DFT results

Q: What does r2SCAN give for substitutional zinc on the silicon site (ZnSi) (4-fold site) in IrNiSi4 (R-3m) (1 of 16 replaced)?
A: The lattice constant a is 3.907 Å, the lattice constant c is 19.33 Å, the mean distance from the doped site to its 4 nearest neighbours is 2.481 Å and the change in volume per atom is 0.295 %.

Q: What does vdW-DF2 give for ZrTiSe3Te (P3m1) (remark: doubtful)?
A: The density of states within about 0.4 eV of the Fermi level is 0.307 states/eV per atom.

Task: estimate the optB88-vdW result for NbVMo2Se6Te2 (Imm2).
Answer: density of states within about 0.4 eV of the Fermi level 0.395 states/eV per atom, spin polarisation near the Fermi level -16.04 % and largest spin moment on one atom 1.256 μB

Task: estimate the PBEsol result for Nb2VAu2 (I4/mmm).
Answer: volume 16.4 Å³/atom